GaInCu₂O₄ (P3̄m1), substitutional lead on the gallium site (Pb_Ga), 1 in 4
functional: SevenNet-0 (machine-learned potential)
ΔE_sub: 2.4 eV

Mo₃KSe₃ (P6₃/m), substitutional chlorine on the selenium site (Cl_Se), 1 in 12
functional: PBEsol
remark: doubtful
ΔE_sub: 0.7 eV

4H-ZnS, substitutional cadmium on the zinc site (Cd_Zn) (site 1 of 2), 1 in 16
functional: PBEsol+D3(BJ)
remark: doubtful: it includes the strain energy of another functional's geometry
ΔE_sub: 0.4 eV

Si2GeSn (R3m), Bi substituting for Ge, 1 in 7
functional: PBEsol
remark: doubtful: it includes the strain energy of another functional's geometry
ΔE_sub: 1.3 eV

Ge₄SSe₂Te (R3m), substitutional chlorine on the selenium site (Cl_Se) (site 1 of 2), 1 in 8
functional: PET-OMat-S (machine-learned potential)
ΔE_sub: -0.2 eV

CSi₇ (R3m), substitutional hydrogen on the carbon site (H_C), 1 in 4
functional: PW91
remark: doubtful: it includes the strain energy of another functional's geometry
ΔE_sub: -1.4 eV

AlGa₃O₆ (R3), substitutional lead on the aluminum site (Pb_Al), 1 in 4
functional: MACE-MPA-0+D3(BJ) (machine-learned potential)
ΔE_sub: 7.0 eV

Na₂HPO₄ (P2₁), substitutional nitrogen on the oxygen site (N_O) (site 4 of 4), 1 in 16
functional: SevenNet-l3i5 (machine-learned potential)
ΔE_sub: 5.2 eV

B₂AlAsSb₂ (P3m1), substitutional germanium on the arsenic site (Ge_As), 1 in 4
functional: PET-OMAD-S (machine-learned potential)
ΔE_sub: 1.2 eV

ZrHfAl₄C₅ (Cm), substitutional chlorine on the carbon site (Cl_C) (site 5 of 5), 1 in 15
functional: r2SCAN
ΔE_sub: -0.5 eV

Al₂GaBP₄ (Pmm2), substitutional silicon on the boron site (Si_B), 1 in 4
functional: r2SCAN
remark: doubtful
ΔE_sub: -0.4 eV

cuprite (Cu₂O), substitutional zinc on the copper site (Zn_Cu), 1 in 32
functional: revPBE
remark: doubtful: it includes the strain energy of another functional's geometry
ΔE_sub: 0.1 eV

Ti₂LaKO₆ (P4/mmm), substitutional barium on the potassium site (Ba_K), 1 in 4
functional: LDA
ΔE_sub: -1.8 eV

Al₄CuTi (P4/nmm), substitutional vanadium on the titanium site, 1 in 4
functional: LDA
remark: doubtful: it includes the strain energy of another functional's geometry
ΔE_sub: 0.5 eV

BaCaSb4 (Pm), Bi substituting for Sb (site 4 of 4), 1 in 16
functional: PW91
remark: doubtful: it includes the strain energy of another functional's geometry
ΔE_sub: 0.1 eV

Zn₆S₅Te (Cm), substitutional gallium on the zinc site (Ga_Zn) (site 5 of 6), 1 in 12
functional: PET-OMat-S (machine-learned potential)
ΔE_sub: 1.2 eV

MoWTaP₃ (P3m1), substitutional sulfur on the phosphorus site (S_P) (next to 3 Ta and 3 W), 1 in 12
functional: PBE
ΔE_sub: 0.6 eV

BaSrTa2O6 (P4/mmm), N substituting for O (site 1 of 3), 1 in 24
functional: PBEsol
remark: doubtful
ΔE_sub: 1.8 eV

Mo₂WZrSi₄ (Pmm2), substitutional tantalum on the tungsten site (Ta_W), 1 in 4
functional: r2SCAN+SOC
remark: doubtful: it includes the strain energy of another functional's geometry
ΔE_sub: -0.6 eV

wurtzite HgS (P6₃mc), substitutional indium on the mercury site (In_Hg), 1 in 18
functional: LDA
remark: doubtful: it includes the strain energy of another functional's geometry
ΔE_sub: -0.5 eV

MoWSeTe₃ (P3m1), substitutional chlorine on the selenium site (Cl_Se), 1 in 4
functional: optB88-vdW
remark: doubtful: it includes the strain energy of another functional's geometry
ΔE_sub: 0.4 eV

S (P3₂21), substitutional antimony atom (Sb_S), 1 in 27
functional: r2SCAN
remark: doubtful: it includes the strain energy of another functional's geometry
ΔE_sub: 0.4 eV

SnSi3Ge4 (P-43m), Mg substituting for Sn, 1 in 4
functional: PBE
remark: doubtful: it includes the strain energy of another functional's geometry
ΔE_sub: 1.2 eV

SnGe₄Si (P1), substitutional bismuth on the tin site (Bi_Sn), 1 in 6
functional: PBE
remark: doubtful: it includes the strain energy of another functional's geometry
ΔE_sub: 0.7 eV

Al₅GaAs₆ (Pmm2), substitutional sulfur on the arsenic site (S_As) (site 3 of 4), 1 in 24
functional: PBEsol
remark: doubtful
ΔE_sub: 0.0 eV

BaCu2Se2 (I4/mmm), Br substituting for Se, 1 in 10
functional: PBE+D3
remark: doubtful: it includes the strain energy of another functional's geometry
ΔE_sub: 0.6 eV

NbSnS2 (P63/mmc), Mn substituting for Sn, 1 in 8
functional: PBEsol
ΔE_sub: 1.1 eV

Ti4Si3Ge (Fmmm), Ta substituting for Ti (site 2 of 2), 1 in 16
functional: PET-MAD-S 1.6 (machine-learned potential)
ΔE_sub: 0.8 eV

NiPtGeSi (Pm), substitutional zinc on the platinum site (Zn_Pt) (next to 2 Ge, 2 Ni, 2 Pt and 4 Si), 1 in 8
functional: PBE
ΔE_sub: 2.0 eV

moissanite-6H (SiC), substitutional aluminum on the silicon site (Al_Si) (site 1 of 3), 1 in 24
functional: PBEsol
remark: doubtful
ΔE_sub: 1.8 eV

HfSrSb₂ (R3̄m), substitutional selenium on the antimony site (Se_Sb), 1 in 14
functional: r2SCAN
ΔE_sub: -1.4 eV

ReMo₂TaS₈ (Pmm2), substitutional bromine on the sulfur site (Br_S) (next to 1 Mo and 2 Ta), 1 in 16
functional: LDA
remark: doubtful: it includes the strain energy of another functional's geometry
ΔE_sub: 0.0 eV